DFT results

At the r2SCAN+rVV10 level, Rh5As2 in P63/mmc shows a ΔHf of -0.18 eV atom⁻¹.
At the HSE06 level, TiGeMoO6 in Pc shows a largest local moment of 0.60 μB and a magnetization of 0.00 T.
At the r2SCAN+rVV10 level, monoclinic Pb6S5 in C2/m shows a volumetric mass density of 7.78 g/cc, an E_hull (compound itself excluded from the hull) of 100 meV per atom, an E_coh of 3.60 eV atom⁻¹ and a DOS at the Fermi level of 0.05 per eV per atom.
According to PBEsol, cubic CMo3Os2Si in Fd-3m has a bulk modulus of 330 GPa.
According to HSE06+D3, Ag3CuTeS in P21/m has a calculated E_gap of 0.00 eV.
According to r²SCAN, orthorhombic BaHfO6W in Pna2_1 has a net magnetic moment μ of 0.00 μB/atom.
At the r2SCAN0 level, α-B2O3 in P3_121 shows a calculated minimum vertical gap between the valence and conduction bands of 10.17 eV, a volumetric mass density of 2.57 g/cc and an E_hull (compound itself excluded from the hull) of -1962 meV per atom. As measured, it has a density of 2.56 g/cm³ (B2O3-I (hexagonal)).
According to r²SCAN, tetragonal RhTaZn in P4/mmm has a ΔHf of -0.45 eV atom⁻¹.
According to HSE06, BeAl2GeN4 in Pc has a ΔHf of -1.08 eV atom⁻¹.
At the r2SCAN+rVV10 level, triclinic AuSbTe3 in P-1 shows a ΔHf of -0.08 eV atom⁻¹.
According to AFQMC on cohesion (with the RPA's size correction), monoclinic B2MoO6 in Cm has an AFQMC cohesive energy of 6.09 eV atom⁻¹ and a correlation fraction of the cohesive energy (E_coh^corr/E_coh) of 40 %.
At the r²SCAN level, the (100) surface plane of orthorhombic AuBiCs2 in Cmcm shows an ionisation energy of 1.59 eV.
According to r²SCAN, cubic InTa3 in Pm-3n has a net magnetic moment μ of 0.00 μB/atom.
At the r2SCAN+rVV10 level, rhombohedral Sn6Sr in R-3m (no spin) shows a ΔHf of -0.23 eV atom⁻¹.
At the r²SCAN level, monoclinic C2Ni2Y in Pm (remark: the magnetic order is undecided) shows a net magnetic moment μ of 0.07 μB/atom.
According to r2SCAN+rVV10, Ca4AuSb3 in C2/c has an average volume per atom of 31.9 A^3/atom.
At the r2SCAN+U level, Mn2InF5 in P21 shows a bulk modulus of 66 GPa.
At the r²SCAN level, the (311) surface of BaCr2S5 in Fd-3m shows a specific surface energy of 0.30 J/m².
At the r2SCAN+DMFT at 600 K with a fixed double counting level, HfTaFe4Sn2 in P4/mmm (double counting: fixed, bands: r2scan, kelvin: 600) shows a magnetic-ion contribution to the states at the poorer edge of the DMFT gap (0 if there is no gap or a wide band sets it) of 0.00 %.
According to r2SCAN+rVV10, triclinic Cu2Fe2S5W in P1 has a largest local moment of 3.22 μB, a magnetization of 0.00 T, a magnitude of the spin polarization at the Fermi level of 0.00 % and an energy gain of the FM state over the most stable alternative spin configuration of -108 meV per magnetic atom.
According to r2SCAN+rVV10, the (100) surface of PdS2O7 in P21/c has a specific surface energy of 0.27 J/m².
According to r²SCAN, Re4FeAlB2 in P-6m2 has a ΔHf of 0.04 eV atom⁻¹.
According to r²SCAN, orthorhombic Mn2Pd3S6 in Pmma has a ΔHf of -0.62 eV atom⁻¹.
According to r2SCAN+U, NaTlRhMo2O3(PO4)3 in P1 has a largest local moment of 0.79 μB, a magnetization of 0.00 T and an energy gain of the FM state over the most stable alternative spin configuration of -42.6 meV per magnetic atom.